| Compound | Space group | Method | Enthalpy of formation [eV atom⁻¹] |
|---|---|---|---|
| Hf6CoSe2 | P-62m | rVV10 | -0.53 |
| tetragonal CsFe<sub>2</sub>As<sub>2</sub> | I4/mmm | PBEsol | -0.32 |
| tetragonal TiSnN<sub>2</sub>H<sub>2</sub> | P4mm | LDA | -0.12 |
| Ca2LaRuO6 | P-1 | r2SCAN | -2.65 |